Computed values

breaking of the Si-N bond of the SiN_x model cluster Si(NH2)3-NHSi(NH2)3 by the HF/H3O⁺ pair in water, associative route in 1 M pre-associated etchant with 3 extra explicit solvent waters by LC-ωPBE-D3(BJ)/SMD//B3LYP-D4 (remark: this method missed its lab check; in ωB97M-V/SMD it lies below a neighboring minimum, so is no barrier from that side) -> Gibbs energy of the sixth transition state relative to the separated reactants (H transfer, 25 °C) -138.9 kJ/mol
H3PO4-assisted water attack on the H-rich nitride or polysilazane model cluster SiH2(NH2)-NHSiH3 in the aqueous phase with rupture of the Si–N bond, 3 additional explicit water molecules, 1 M etchant, associative mechanism by r2SCAN-D4/SMD//B3LYP-D4 (remark: this method missed its lab check; no saddle was found, so a constrained structure stands in for it) -> ΔG(isolated reactants → TS6) at 25 °C with the Si-N bond breaking in TS6 -12.0 kJ/mol